Computed values

crystal	symmetry	method	result
W2EuFrO8	C2/c	r2SCAN+U	electron DOS effective mass 7.8 m0; effective DOS N_c (T = 300 K) 5.5e+20 cm^-3; gap to the next-higher conduction band in the same spin channel 0.01 eV; exchange splitting between the conduction band minima of the two spin channels 3.68 eV; valence-band hole effective mass 2.4 m0; valence band DOS mass 1.5 m0
ZrYBa2O6	Fm-3m	r²SCAN	principal EFG component V_zz at the Ba site 0.00 ×10²¹ V/m²; principal EFG component V_zz at the Y site 0.00 ×10²¹ V/m²; principal EFG component V_zz at the Zr site 0.00 ×10²¹ V/m²; principal EFG component V_zz at the O site -4.58 ×10²¹ V/m²; EFG asymmetry parameter η at the O site 0.00; O quadrupolar coupling constant C_Q (absolute value) 2.84 MHz
Pt4FeMg3	P4/mmm	r²SCAN	N(E_F) including spin-orbit coupling 0.30 per eV per atom; spin-orbit-corrected cohesive energy E_coh 4.51 eV per atom
LiLaSiO4	P21/c	r²SCAN	principal EFG component V_zz at the Li site -0.20 ×10²¹ V/m²; EFG asymmetry parameter η at the Li site 0.46; Li quadrupolar coupling constant C_Q (absolute value) 0.198 MHz; highest-frequency Li NQR line 0.102 MHz; principal EFG component V_zz at the La site 7.59 ×10²¹ V/m²; EFG asymmetry parameter η at the La site 0.23